Simulation summary

orthorhombic MgZn2S3 (Cmc21), H interstitial (H_i); the study of a defect (r²SCAN, against HSE06's band edges); defect formation energy E_f (E_F at midgap, most favorable chemical potentials) 2.05 eV
zircon-type ScVO4 (I41/amd), (101) surface; DFT (r2SCAN); surface energy 0.83 J m-2
monoclinic La4Mg3Ni2 (P2/m); r²SCAN+rVV10; cell volume per atom 26.6 A^3/atom
monoclinic WGeAs (C2/m); DFT (r2SCAN); ΔH_f -0.02 eV atom⁻¹